{"compound": "CaCuGa", "space_group": "Pnma", "method": "r²SCAN", "shear modulus [GPa]": 31, "Young's modulus [GPa]": 79}
{"compound": "CsTh2I5", "space_group": "P1", "method": "r2SCAN+rVV10", "formation energy [eV per atom]": -1.33}
{"compound": "HfW7", "space_group": "Im-3m", "method": "GGA-PBEsol", "shear modulus [GPa]": 133, "Young's modulus [GPa]": 345}
{"compound": "Ag2BeSiSe2S2", "space_group": "Pc", "method": "r2SCAN+rVV10", "formation energy [eV per atom]": -0.55}
{"compound": "PrPtSb", "space_group": "P-6m2", "method": "r²SCAN", "formation energy [eV per atom]": -1.25}
{"compound": "Co6Ta2O9(TeO3)2", "space_group": "R32", "method": "r2SCAN+U+rVV10", "net magnetic moment [μB per atom]": 0.00}
{"compound": "B2 RuSi", "system": "hydrogen interstitial defect", "method": "r²SCAN", "binding energy of one added H atom [eV]": -1.95, "volume that one added H atom takes up [Å³]": 3.9, "change of the cell's net moment with one H atom added [μB]": 0.00}
{"compound": "Tl2HfO3", "space_group": "Pnma", "method": "r²SCAN", "theoretical band gap [eV]": 1.63}
{"compound": "Sr3AgAsO6", "space_group": "R-3c", "method": "HSE", "theoretical band gap [eV]": 3.44}
{"compound": "SrCuF4", "space_group": "Pnma", "method": "r2SCAN+rVV10", "density [g/cm³]": 4.62, "energy above competing phases [meV/atom]": 50, "cohesive energy [eV/atom]": 4.64}
{"compound": "Heusler Fe2VAl", "method": "derived from r2SCAN, and from the RPA on the lowest face (on RPBE's orbitals, with r2SCAN's relaxation)", "Griffith toughness by the RPA [MPa √m]": 1.57}
{"compound": "Cs2ZrTe3O12", "space_group": "P4332", "method": "r²SCAN", "volume [Å³ per atom]": 15.5}